Si-terminated (021) surface of C49-TiSi₂ containing one S-on-Ti point defect at a depth of 1.0 Å, axes a < c < b, S relaxes off the site by r²SCAN+rVV10 on rescaled rev-vdW-DF2 geometries (remark: the same calculation in rev-vdW-DF2 missed its lab check on pure metals; the real surface would probably be partly covered by its own adatoms; metastable, as the impurity lies lower away from the site) → substitution energy of S for Ti (S referenced to gas-phase H₂S minus H₂, Ti to solid Ti) 2.14 eV